DFT results

rhombohedral Ba<sub>2</sub>PbNb<sub>2</sub>O<sub>8</sub> [R-3m, no. 166]
functional: r2SCAN
directional harmonic mean hole mass ⟨1/m<sub>h</sub>*⟩⁻¹: 1.007 m_0

(100)-oriented tetragonal LaIrSbO surface [P4/nmm, no. 129], film 12.6 angstroms in thickness
functional: LDA
D(E) averaged from about 0.2 eV below to about 0.2 eV above E<sub>F</sub>: 0.295 states/eV per atom

monoclinic InSeS [P2<sub>1</sub>/c, no. 14], neutral O interstitial defect, 24-atom supercell, elemental reference states
functional: r²SCAN+D3(BJ)-ATM
E<sub>form</sub>: -0.70 eV

SiGeS2Se2 [P21]
functional: GLLB-SC
calculated band gap E<sub>g</sub>: 3.77 eV